DFT results

DFT-LDA predicts that SiSn (P63mc) (remark: doubtful: it includes the strain energy of another functional's geometry) has a formation energy of 0.16 eV atom⁻¹.
LAK gives CaMg₄Sc (P6̄m2, hexagonal) (remark: doubtful: it includes the strain energy of another functional's geometry) a formation energy of -0.05 eV atom⁻¹.
PBE+D3(BJ) predicts that spinel tritin tetranitride has a formation energy of -0.01 eV atom⁻¹.
PET-OMat-S (machine-learned potential) predicts that LiCu₂H₆ (P321, trigonal) has a formation energy of 0.17 eV atom⁻¹.
DFT (PBE) predicts that TaSi₂C₂Sn (P3m1, trigonal) (remark: doubtful: it includes the strain energy of another functional's geometry) has a formation energy of 0.22 eV atom⁻¹.
DFT (PBE) predicts that cubic HfO2 (Fm-3m) has a formation energy of -3.46 eV atom⁻¹. In experiments on HfO2 (phase not stated), the formation enthalpy is -1110 kJ/mol.
PBE+D3 gives BiSb₃Te₆ (Cm, monoclinic) a formation energy of -0.17 eV atom⁻¹.
r2SCAN meta-GGA predicts that PbSi₂Ge₃ (P3m1, trigonal) (remark: doubtful: it includes the strain energy of another functional's geometry) has a formation energy of 0.19 eV atom⁻¹.
DFT (PBE) predicts that CsNdTi₂O₆ (P4/mmm, tetragonal) has a formation energy of -2.87 eV atom⁻¹.
SevenNet-0 (machine-learned potential) gives TaNbO₄ (Pmmm, orthorhombic) a formation energy of -2.55 eV atom⁻¹.
PET-OMat-S (machine-learned potential) gives MgGeSi₂N₄ (I4̄, tetragonal) a formation energy of -0.69 eV atom⁻¹.
DFT (PBE) gives LiMn₂S₄ (Fd3̄m, cubic) a formation energy of -0.75 eV atom⁻¹.
r2SCAN meta-GGA predicts that lanthanum sesquioxide (La₂O₃) (Pbcn, orthorhombic) (remark: doubtful: it includes the strain energy of another functional's geometry) has a formation energy of -3.70 eV atom⁻¹. In experiments on La2O3 (A-type, P-3m1), the formation enthalpy is -1793.7 kJ/mol (298 K).
DFT (PBE) gives Fe₈Co₃Si₅ (Pm3̄m, cubic) a formation energy of -0.27 eV atom⁻¹.
DFT (PBE) predicts that Hf₂FeCo₃ (P6₃/mmc, hexagonal) has a formation energy of -0.36 eV atom⁻¹.
DFT (PBE) gives BST 50/50 (BaSrTi₂O₆) (P4/mmm, tetragonal) a formation energy of -3.34 eV atom⁻¹.